First-principles data

Calculations on the reaction Y* + 3 F* + SiI4(g) → Y vacancy + YF2I(g) + SiFI3(g) at a top Y atom (originally bonded to 3 O and 3 F) on fluorinated (111) facet of bixbyite Y₂O₃ carrying 3.1 F per square nanometre (surface unit cell of 1.94 nm²) with RPBE//r2SCAN+rVV10 (remark: r2SCAN+rVV10 missed its lab check on which materials etch) yield an overall ΔE per removed atom of 5.69 eV.